Relaxed structures from a DFT study of an O vacancy near the interface of orthorhombic Hf0.5Zr0.5O2(100) on amorphous Al2O3

They can include metastable forms and reference structures, such as a clean host or a free molecule. Learned potentials proposed many of the starting structures, and made any amorphous part.

A periodic cell (Al108Hf50O361Zr50, charge -2), relaxed in HSE06:
569
Lattice="11.3553 11.343 0 -11.2586 11.343 0 0 0 24.4208" pbc="T T T"
O -2.703 6.109 0.146
O -7.698 8.175 0.114
O 3.626 8.203 0.123
O -3.795 8.679 0.087
O 7.537 8.659 0.094
O -6.835 10.764 0.083
O 4.501 10.786 0.087
O -5.061 12.937 0.101
O 6.247 12.951 0.105
O -4.144 15.311 0.064
O 7.149 15.32 0.088
O 1.409 3.425 0.174
O 1.436 14.74 0.181
O -6.558 15.824 0.216
O 4.739 15.838 0.23
O -2.628 17.443 0.179
O -1.225 10.067 0.402
O 10.065 10.072 0.383
O 8.957 13.517 0.435
O -0.205 6.412 0.496
O -9.539 10.964 0.546
O 1.835 11.012 0.491
O -2.31 13.52 0.468
O -0.128 17.81 0.515
Zr 4.118 6.379 1.038
Zr -4.917 11.117 0.958
Zr 6.41 11.133 0.958
Zr -2.435 4.261 1.146
Zr 1.965 12.986 1.143
Zr 4.191 17.732 1.057
Zr -9.351 13.025 1.153
Zr -2.404 15.588 1.161
Zr -0.17 19.672 1.222
Zr -0.181 8.228 1.271
Hf 1.116 16.416 1.425
Hf 1.063 5 1.535
Hf -3.746 7.227 1.494
Hf -8.091 9.74 1.458
Hf 3.257 9.753 1.466
Hf -1.399 11.945 1.549
Hf -5.751 14.386 1.477
Hf 5.592 14.404 1.47
Hf -3.716 18.549 1.508
Hf 9.91 11.989 1.575
O -7.464 13.126 1.804
O 3.832 13.187 1.809
O -0.65 3.981 2.031
O 8.157 10.941 1.953
O -3.167 10.96 1.954
O 1.557 8.722 2.097
O -0.615 15.389 2.073
O 1.577 19.914 2.061
O -5.372 6.186 2.229
O 5.917 6.191 2.233
O -1.925 8 2.348
O -1.81 19.261 2.423
O 0.424 1.159 2.523
O 2.815 5.647 2.54
O -6.239 10.218 2.458
O 5.091 10.241 2.472
O 0.458 12.493 2.479
O 2.838 16.989 2.522
O -3.972 14.753 2.562
O 7.354 14.787 2.574
O -7.463 8 2.736
O 3.856 8.024 2.739
O -5.205 12.555 2.714
O 6.113 12.581 2.708
O -2.911 5.69 2.785
O 1.668 14.75 2.796
O -2.914 17.006 2.802
O -0.778 10.331 2.905
O -0.702 21.641 2.859
O 0.304 6.713 2.969
O -4.238 8.553 3.1
O 7.099 8.556 3.094
O -8.669 10.911 3.137
O 2.656 11.008 3.11
O 0.421 17.733 3.111
O -1.871 13.135 3.196
O 9.407 13.122 3.172
O -6.42 15.303 3.195
O 4.928 15.31 3.222
Zr -0.001 2.97 3.73
Zr -2.527 9.634 3.694
Zr 8.795 9.663 3.697
Zr -6.935 11.985 3.718
Zr 4.407 12 3.729
Zr 2.113 7.464 3.774
Zr -0.118 14.234 3.774
Zr 2.144 18.775 3.787
Zr -4.695 5.143 3.854
Zr -4.733 16.453 3.851
Hf 2.901 4.098 4.023
Hf -1.374 6.308 4.094
Hf -5.998 8.653 4.081
Hf 5.332 8.663 4.088
Hf -10.52 10.932 4.107
Hf 0.811 10.9 4.091
Hf -3.706 13.183 4.069
Hf 7.631 13.201 4.076
Hf 3.121 15.437 4.114
Hf -1.394 17.708 4.073
O -3.572 11.119 4.633
O 7.721 11.117 4.622
O -8.109 13.339 4.603
O 3.246 13.384 4.641
O 0.986 20.206 4.644
O -1.326 4.337 4.696
O -5.864 6.617 4.704
O 5.474 6.643 4.711
O 0.994 8.899 4.684
O -1.242 15.681 4.669
O 2.4 5.87 5.137
O -2.061 8.085 5.066
O -6.611 10.39 5.126
O 4.699 10.403 5.116
O 0.207 12.627 5.119
O 2.461 17.174 5.126
O -2.044 19.446 5.084
O 0.158 1.288 5.175
O -4.311 14.872 5.179
O 6.982 14.893 5.19
O 1.374 3.515 5.45
O -3.226 5.842 5.377
O -7.754 8.123 5.387
O 3.575 8.137 5.384
O 10.368 10.372 5.434
O -5.451 12.644 5.377
O 5.856 12.648 5.383
O 1.364 14.894 5.416
O -3.159 17.169 5.387
O -0.913 10.368 5.464
O -0.148 6.58 5.798
O -4.665 8.865 5.795
O 6.637 8.873 5.803
O -9.214 11.071 5.841
O 2.114 11.113 5.835
O -2.401 13.376 5.823
O 8.867 13.362 5.844
O -6.898 15.664 5.829
O -0.132 17.921 5.813
O 4.391 15.648 5.852
Zr -2.545 4.082 6.392
Zr 4.224 6.346 6.379
Zr -0.289 8.635 6.397
Zr -4.794 10.906 6.379
Zr 6.521 10.91 6.383
Zr -9.297 13.106 6.41
Zr 2.008 13.135 6.402
Zr -2.515 15.427 6.403
Zr 4.28 17.705 6.402
Zr -0.248 19.978 6.388
Hf 0.985 5.138 6.707
Hf -3.536 7.424 6.7
Hf -8.042 9.692 6.742
Hf 3.264 9.701 6.737
Hf -1.276 11.958 6.72
Hf 10.051 11.975 6.71
Hf -5.778 14.237 6.722
Hf 5.552 14.226 6.742
Hf 1.008 16.492 6.72
Hf -3.5 18.763 6.703
O -0.713 3.99 7.314
O -5.226 6.278 7.262
O 6.076 6.274 7.264
O 1.536 8.611 7.318
O -2.991 10.834 7.321
O 8.321 10.832 7.315
O -7.463 13.062 7.306
O 3.832 13.08 7.318
O -0.681 15.34 7.312
O 1.583 19.928 7.302
O 2.738 5.666 7.717
O 0.505 12.462 7.729
O 2.777 17.015 7.709
O 0.469 1.113 7.765
O -1.777 7.96 7.753
O -6.249 10.205 7.8
O 5.053 10.213 7.793
O -4.002 14.763 7.752
O 7.311 14.762 7.769
O -1.734 19.3 7.756
O -2.85 5.68 7.986
O -7.406 7.957 8.01
O 3.896 7.964 8.011
O -0.66 10.207 8.047
O -5.108 12.496 8.043
O 6.196 12.502 8.041
O -2.809 17.019 7.993
O -0.602 21.548 8.027
O 1.619 3.393 8.071
O 1.659 14.739 8.061
O 0.39 6.306 8.441
O -4.128 8.522 8.455
O 7.175 8.524 8.455
O -8.607 10.816 8.503
O 2.699 10.827 8.503
O -1.849 13.123 8.485
O 9.467 13.121 8.486
O -6.351 15.328 8.496
O 4.957 15.341 8.494
O 0.433 17.642 8.456
Zr -0.188 2.869 9.046
Zr -4.668 5.162 9.006
Zr 2.13 7.384 9.003
Zr -6.858 11.926 9.04
Zr 4.445 11.928 9.042
Zr -0.147 14.209 9.044
Zr -4.631 16.504 9.004
Zr 2.173 18.727 9.004
Zr -2.457 9.713 9.075
Zr 8.855 9.716 9.062
Hf -1.412 6.392 9.343
Hf -10.477 10.822 9.296
Hf 0.835 10.813 9.295
Hf -1.374 17.737 9.346
Hf 3.106 4.008 9.366
Hf -5.912 8.575 9.401
Hf 5.39 8.575 9.398
Hf -3.65 13.196 9.409
Hf 7.665 13.2 9.409
Hf 3.155 15.349 9.362
O -5.916 6.539 9.837
O 5.386 6.538 9.838
O 0.956 8.814 9.933
O 1 20.157 9.925
O -1.216 4.375 10.007
O -3.575 11.175 9.985
O 7.731 11.174 9.977
O -8.043 13.312 9.951
O 3.266 13.318 9.954
O -1.171 15.715 10.006
O 2.461 5.736 10.246
O 2.512 17.077 10.241
O 0.202 1.193 10.321
O 0.261 12.535 10.299
O -4.215 14.935 10.34
O 7.09 14.937 10.346
O -1.993 8.117 10.412
O -1.95 19.462 10.412
O -3.227 5.886 10.546
O -6.548 10.333 10.514
O 4.756 10.335 10.511
O -3.184 17.228 10.548
O -0.985 10.433 10.638
O 10.321 10.432 10.625
O 1.323 3.48 10.729
O -7.769 8.062 10.669
O 3.538 8.063 10.674
O -5.506 12.693 10.721
O 5.802 12.693 10.717
O 1.366 14.824 10.723
O -4.512 8.899 11.01
O 6.786 8.897 11.013
O -0.171 6.618 11.177
O -9.179 10.927 11.199
O 2.127 10.928 11.202
O -2.353 13.371 11.167
O 8.951 13.373 11.165
O -6.884 15.583 11.243
O 4.421 15.582 11.24
O -0.126 17.961 11.178
Zr -9.371 12.903 11.53
Zr 1.932 12.904 11.526
Zr -2.674 4.161 11.65
Zr 4.108 6.281 11.641
Zr -0.236 8.756 11.647
Zr -2.627 15.502 11.649
Zr 4.158 17.622 11.637
Zr -0.191 20.099 11.641
Zr -4.78 10.861 11.697
Zr 6.53 10.86 11.692
Hf 0.805 5.058 11.888
Hf 0.85 16.4 11.885
Hf -3.425 7.415 11.959
Hf -3.38 18.759 11.959
Hf -7.908 9.54 12.116
Hf 3.4 9.542 12.119
Hf -1.24 11.957 12.169
Hf 10.075 11.962 12.163
Hf -5.931 14.071 12.227
Hf 5.378 14.07 12.222
O -5.398 6.842 12.346
O 5.908 6.84 12.349
O -0.848 4.13 12.661
O 2.355 5.936 12.734
O -2.859 10.686 12.711
O 8.451 10.687 12.704
O -0.802 15.472 12.661
O 2.401 17.277 12.729
O 1.51 8.54 12.798
O -7.843 13.323 12.777
O 3.462 13.324 12.773
O 1.557 19.881 12.793
O 0.399 1.647 12.934
O 0.441 12.99 12.925
O -4.156 14.723 12.966
O 7.15 14.723 12.965
O -2.988 5.706 13.101
O -1.626 8.085 13.124
O -0.183 10.355 13.114
O -2.94 17.049 13.101
O -1.578 19.429 13.121
O -0.133 21.699 13.105
O -6.098 9.789 13.193
O 5.21 9.791 13.195
O -5.155 12.249 13.212
O 6.15 12.249 13.206
O -7.486 7.704 13.438
O 3.821 7.707 13.441
O -3.913 8.257 13.827
O 7.395 8.258 13.827
O -1.867 1.974 13.9
Al -0.332 2.985 13.947
O 1.369 3.883 13.916
Al -5.672 7.803 13.893
Al 5.635 7.806 13.895
O -8.432 10.437 13.905
O 2.875 10.439 13.908
O -1.821 13.316 13.906
Al -0.286 14.326 13.945
O 1.415 15.224 13.911
Al 2.161 18.507 14.048
Al 2.113 7.166 14.053
Al -2.627 9.507 14.074
Al 8.68 9.509 14.069
Al 2.884 2.903 14.202
Al 1.204 9.914 14.197
Al 2.931 14.245 14.2
O -6.852 15.14 14.158
O 4.454 15.139 14.157
Al 1.252 21.255 14.191
Al -3.33 14.068 14.358
Al 7.979 14.066 14.355
O 0.311 6.377 14.478
O 0.358 17.719 14.474
Al -3.619 5.73 14.749
Al -1.133 7.355 14.736
Al -3.57 17.074 14.749
Al -1.085 18.698 14.731
O -5.372 6.075 14.798
O 5.936 6.076 14.8
Al -4.856 11.663 14.838
Al 6.449 11.661 14.832
Al -7.088 9.941 15.01
Al 4.218 9.942 15.013
Al 4.474 5.178 15.21
Al 4.521 16.519 15.209
O 1.589 8.428 15.296
O -3.528 10.539 15.261
O 7.778 10.539 15.257
O 1.637 19.769 15.291
O -3.192 4.13 15.415
Al 0.967 4.969 15.408
O 2.758 5.823 15.358
O -1.268 9.05 15.395
O -3.145 15.474 15.419
Al 1.014 16.31 15.405
O 2.804 17.164 15.356
O -1.219 20.394 15.389
O -6.029 8.519 15.498
O 5.278 8.52 15.501
O -4.243 13.141 15.487
O 7.067 13.138 15.481
O -0.493 3.863 15.597
O -10.531 10.97 15.635
O 0.775 10.972 15.64
O -8.942 13.448 15.56
O 2.358 13.45 15.559
O -0.445 15.205 15.595
O -2.391 6.605 15.732
O -2.341 17.949 15.731
O -6.24 11.318 15.806
O 5.066 11.32 15.806
O -8.059 9.929 16.532
O 3.248 9.93 16.536
Al -9.624 12.245 16.519
Al 1.678 12.25 16.523
Al -0.291 9.957 16.587
Al -0.243 21.301 16.582
Al -1.927 3.964 16.672
Al -1.877 15.304 16.674
O 4.44 4.902 16.963
Al -5.189 8.144 17.009
Al 6.118 8.145 17.012
Al 2.213 8.641 16.957
Al -3.097 10.293 16.955
Al 8.207 10.294 16.952
O 4.486 16.245 16.963
Al 2.259 19.983 16.951
O 1.168 5.239 17.228
Al -3.923 13.326 17.182
Al 7.383 13.325 17.177
O 1.213 16.581 17.227
O -2.225 2.307 17.303
O -3.454 8.621 17.33
O 7.854 8.622 17.33
O -2.176 13.651 17.31
O -4.66 6.455 17.439
O -1.498 10.882 17.435
O 9.808 10.883 17.43
O -4.608 17.799 17.439
Al 2.92 5.669 17.493
Al -6.969 11.003 17.495
Al 4.337 11.007 17.496
Al 2.965 17.01 17.49
Al -2.749 6.875 17.677
O -3.965 11.631 17.74
O 7.338 11.63 17.737
Al -2.699 18.218 17.67
O 0.444 1.357 17.769
O 3.094 7.387 17.781
O 0.719 9.171 17.814
O 0.49 12.702 17.776
O 6.498 14.575 17.843
O 3.139 18.729 17.778
O 0.766 20.513 17.809
O -5.959 9.422 17.938
O 5.35 9.425 17.941
O -8.48 11.976 17.852
O 2.825 11.981 17.853
O -4.808 14.573 17.858
Al -5.322 16.2 17.916
Al 5.984 16.199 17.916
O -2.299 5.077 17.987
O -2.247 16.421 17.988
O -0.978 7.16 18.261
Al -1.177 12.498 18.276
Al 10.133 12.501 18.264
O -0.932 18.505 18.259
Al 0.211 5.862 18.597
Al 0.255 17.204 18.595
O -6.201 11.664 18.997
O 5.102 11.667 18.999
Al -9.628 12.427 19.176
Al 1.679 12.428 19.18
O 3.105 5.349 19.311
Al 0.04 8.344 19.313
O 3.153 16.692 19.311
Al 0.089 19.687 19.308
O 1.213 7.009 19.485
Al -4.377 11.464 19.451
Al 6.927 11.464 19.451
O 1.261 18.349 19.483
Al -6.3 9.215 19.626
Al 5.003 9.216 19.627
O 1.679 2.845 19.746
O -3.319 6.802 19.722
O -5.401 16.273 19.681
O 5.908 16.269 19.683
O -3.272 18.143 19.726
O -1.103 2.135 19.788
O -0.448 4.744 19.782
Al 3.052 7.245 19.782
O -8.079 9.2 19.849
O -1.056 13.484 19.796
O 1.726 14.19 19.751
O -0.401 16.092 19.788
Al 3.103 18.59 19.772
O -6.308 7.474 19.868
O 4.998 7.477 19.872
O 3.225 9.201 19.852
Al -2.258 5.145 19.967
O -10.785 11.182 19.985
O 0.523 11.184 19.989
O -2.445 11.544 19.956
O 8.854 11.54 19.951
Al -2.213 16.488 19.968
O -1.481 8.909 20.14
O -1.432 20.248 20.146
O -3.189 3.712 20.314
Al 3.05 3.885 20.26
Al -4.992 6.451 20.346
O -6.811 14.177 20.348
O -3.143 15.056 20.316
Al 3.1 15.229 20.259
Al 0.092 3.213 20.425
Al 6.311 6.452 20.35
O -4.888 10.037 20.355
O 6.412 10.041 20.36
Al -6.832 12.421 20.448
O -4.435 12.979 20.354
O 6.867 12.981 20.35
O 4.497 14.182 20.364
Al 0.14 14.56 20.429
O -8.506 11.882 20.5
O 2.8 11.886 20.505
Al 4.476 12.424 20.452
Al -4.984 14.722 20.506
Al 6.328 14.725 20.523
Al -2.654 13.338 20.638
Al 8.651 13.336 20.628
Al -1.056 10.589 20.676
Al 10.246 10.593 20.669
Al -9.253 10.238 20.753
Al 2.054 10.239 20.757
O 0.818 8.943 20.982
O 0.869 20.283 20.971
Al -2.393 7.701 21.164
Al -2.353 19.041 21.161
O -1.981 5.995 21.57
O -1.94 17.335 21.578
O 3.029 7.178 21.812
O 3.079 18.522 21.808
O 2.507 4.306 21.941
O 2.55 15.65 21.943
O -3.575 8.712 22.031
O 7.731 8.713 22.032
O -6.267 11.638 21.959
O 5.034 11.641 21.965
O 0.222 2.766 22.13
O -4.886 6.25 22.08
Al -4.989 10.299 22.115
Al 6.306 10.303 22.119
O 0.267 14.113 22.135
O -4.84 17.593 22.084
O -5.01 14.854 22.306
O 6.318 14.858 22.322
O 0.469 6.357 22.441
Al 0.271 8.112 22.427
O -8.529 10.1 22.419
O 2.782 10.101 22.421
O -1.022 10.568 22.424
O 10.282 10.576 22.418
O -2.516 13.407 22.401
O 8.795 13.391 22.385
O 0.51 17.704 22.447
Al 0.308 19.462 22.412
O -6.018 8.89 22.539
O 5.29 8.888 22.547
Al 2.125 5.908 22.677
Al 2.17 17.258 22.657
Al -7.718 8.559 22.812
Al 3.587 8.557 22.816
Al 1.794 2.994 22.935
O -1.447 7.995 22.885
Al 1.838 14.336 22.934
O -1.403 19.333 22.893
Al -4.722 7.779 23.108
Al 6.587 7.778 23.116
Al -7.626 11.489 23.11
Al 3.678 11.489 23.121
Al -1.239 5.992 23.308
Al -1.202 17.34 23.311
Al -1.126 2.465 23.411
Al -2.465 9.58 23.429
Al 8.832 9.583 23.42
O -3.885 10.871 23.393
O 7.414 10.865 23.4
O -8.53 12.948 23.378
O 2.787 12.963 23.388
Al -3.939 13.831 23.438
Al -1.075 13.81 23.429
Al -5.204 16.318 23.422
Al 6.108 16.325 23.425
Al 7.405 13.835 23.462
O -1.311 4.21 23.759
O -1.223 15.564 23.791
O 0.846 20.283 23.83
Al 0.281 22.03 23.849
O 0.812 8.922 23.856
Al 0.237 10.658 23.852
O -0.132 12.432 24.242
O -0.186 1.113 24.256
O -5.409 6.687 24.325
O 5.919 6.681 24.337
O 2.448 5.852 24.388
O 2.465 17.175 24.38
